Computed values

LaPdSbO6 (P-31c), (10-12) surface, ending in 2 O over 2 O and PdSb, from the bulk band edges | r²SCAN | CBM depth below vacuum: 4.71 eV
Cd3BeS4 (I-42m), (110) surface, ending in CdBeS2 over S, from the bulk band edges | r²SCAN | CBM depth below vacuum: 4.29 eV